compound; symmetry; case; method; remark; ΔE_sub [eV]
SnMgCs2Te4; I-42m; rubidium substituting for cesium (RbCs), substitution level 1/8; LDA; doubtful: it includes the strain energy of another functional's geometry; 0.2
AgPdLa2Sb4; P-4m2; gold substituting for palladium (AuPd), substitution level 1/4; PET-OMAD-S (machine-learned potential); -; 0.3
orthorhombic lanthanum cuprate; -; strontium substituting for lanthanum (SrLa), substitution level 1/8; r2SCAN; doubtful: a missing or small moment may come from starting with too little spin, or none; 2.1
LaPdSi; P63/mmc; Sn substituting for Si, 1 in 8; r2SCAN+SOC; -; 0.2
SnGeTe3; -; aluminum substituting for germanium (AlGe) in a sheet, substitution level 1/6; r2SCAN+SOC; doubtful: it includes the strain energy of another functional's geometry; -0.7
1T-vanadium disulfide; -; tin substituting for vanadium (Sn_V), substitution level 1/9; rVV10; -; 2.4
NbAgCs2Se4; C2/c; antimony substituting for selenium (SbSe), substitution level 1/16; r2SCAN; -; 2.4
ZnNaSO4F; C2/c; selenium substituting for oxygen (SeO) (site 2 of 2), substitution level 1/16; MS-PBEl; doubtful: it includes the strain energy of another functional's geometry; 2.9
NiAs-type titanium monoselenide; -; lead substituting for titanium (PbTi), substitution level 1/18; TM; doubtful: it includes the strain energy of another functional's geometry; 4.1
NbHf2C3; P-3m1; tantalum substituting for hafnium (TaHf), substitution level 1/8; HSE06; doubtful: it includes the strain energy of another functional's geometry; 0.6
Ru2MoZr3Si3; Cm; niobium substituting for zirconium (NbZr) (site 1 of 2), substitution level 1/9; HSE06; -; 0.8
SnRu2La5; Fmmm; zirconium substituting for lanthanum (ZrLa) (4-fold site), substitution level 1/20; PBEsol; -; 0.5
ZnRu2O6; P42/mnm; molybdenum substituting for ruthenium (MoRu), substitution level 1/8; vdW-DF2; doubtful: it includes the strain energy of another functional's geometry; -3.9
Y3MgO; C2/m; carbon substituting for oxygen (CO), substitution level 1/7; MACE-MPA-0 (machine-learned potential); -; 4.8
SnZnAsSb; Cc; mercury substituting for zinc (HgZn), substitution level 1/8; r2SCAN+D3(BJ); -; 0.7
W4S7Te; Pm; bromine substituting for sulfur (BrS) (site 6 of 7), substitution level 1/28; rVV10; -; 1.9